Within DFT-r2SCAN, N2ScY (#123) is found to have a harmonic mean of the directional hole effective masses of 0.360 m_e.

Within PET-OMAD-S (machine-learned potential), ScInAlN3 (P3m1) (P3m1 order with 17% unlike pairs) is found to have a total energy minus that of the P-3m1 configuration in which 33% of pairs are unlike of -7.208 meV per atom.